First-principles data

formula & symmetry & method & remark & B4P3As–B4P3Sb mixing energy (I-42m endmembers as reference) [meV/atom] \\
\hline
B8P6SbAs & Amm2 & DFT (LDA) & doubtful: it includes the strain energy of another functional's geometry & 6.749 \\